{"formula": "BaLi₂Mg₂Si₂ (101̄0)", "sg": "R3̄m, #166", "case": "3.9 Å film", "xc": "BLYP", "remark": "doubtful: it includes the strain energy of another functional's geometry", "surface energy [J/m2]": 0.69}
{"formula": "Cu₂Ga₂MgSc (112̄0)", "sg": "P3̄m1, #164", "case": "4.2 Å film", "xc": "r²SCAN", "surface energy [J/m2]": 1.36}
{"formula": "Al₂B₂Fe₂Pd (100)", "sg": "Cmmm, #65", "case": "5.8 Å film", "xc": "HISS", "remark": "doubtful: it includes the strain energy of another functional's geometry", "surface energy [J/m2]": 2.35}
{"formula": "InPdPtSc (110)", "sg": "F4̄3m, #216", "case": "9.2 Å film", "xc": "TM", "remark": "doubtful: it includes the strain energy of another functional's geometry", "surface energy [J/m2]": 1.50}
{"formula": "O₄WZn (010)", "sg": "P2₁/c, #14", "case": "7.0 Å film", "xc": "WC", "remark": "doubtful: it includes the strain energy of another functional's geometry", "surface energy [J/m2]": 0.78}
{"formula": "Nb2CoAl3", "sg": "P63/mmc", "case": "(10-10) surface, 13.3 Å film", "xc": "SevenNet-l3i5 (machine-learned potential)", "surface energy [J/m2]": 1.71}
{"formula": "Hf₃In₂PdPt₂Zn (010)", "sg": "Amm2, #38", "case": "19.3 Å film", "xc": "GGA-PBEsol", "surface energy [J/m2]": 1.88}
{"formula": "AgAlSc₄Zn₂ (101̄0)", "sg": "R3̄m, #166", "case": "6.8 Å film", "xc": "r²SCAN", "surface energy [J/m2]": 1.53}
{"formula": "RuBiSb", "sg": "P21/c", "case": "(110) surface, 8.7 Å film", "xc": "r²SCAN", "surface energy [J/m2]": 1.18}
{"formula": "CoPt₃ (112̄0)", "sg": "R3̄m, #166", "case": "4.1 Å film", "xc": "HSE", "remark": "doubtful: it includes the strain energy of another functional's geometry", "surface energy [J/m2]": 2.01}
{"formula": "PoY (001)", "sg": "Fm3̄m, #225", "case": "9.4 Å film", "xc": "HSE", "remark": "doubtful: it includes the strain energy of another functional's geometry", "surface energy [J/m2]": 0.29}
{"formula": "GeLaPd₂Sb (110)", "sg": "P4/nmm, #129", "case": "4.5 Å film", "xc": "PET-OMat-S (machine-learned potential)", "surface energy [J/m2]": 0.84}
{"formula": "AgMg₄Sc₃ (110)", "sg": "P4/mmm, #123", "case": "7.4 Å film", "xc": "r²SCAN", "surface energy [J/m2]": 1.10}
{"formula": "AgLa₃O₆ (110)", "sg": "P2/m, #10", "case": "9.5 Å film", "xc": "MACE-MPA-0 (machine-learned potential)", "surface energy [J/m2]": 0.59}
{"formula": "Ba₄Bi₂S (010)", "sg": "C2/m, #12", "case": "9.6 Å film", "xc": "r²SCAN+SOC", "remark": "doubtful: it includes the strain energy of another functional's geometry", "surface energy [J/m2]": 0.57}
{"formula": "Ni7GaAs2", "sg": "I4/mmm", "case": "(100) surface, 7.2 Å film", "xc": "r²SCAN+rVV10", "remark": "doubtful: the cells may differ in a second way, such as a distortion that only some of them made, so their differences needn't come from the stated change", "surface energy [J/m2]": 1.84}